Calculated properties

Q: What does r2SCAN+D3(BJ) give for KCuO (I4/mmm) (-3% biaxial strain in the (001) plane)?
A: The strain energy is 10.23 meV/atom and the average in-plane stress (σxx + σyy)/2 (tensile > 0) is -3.028 GPa.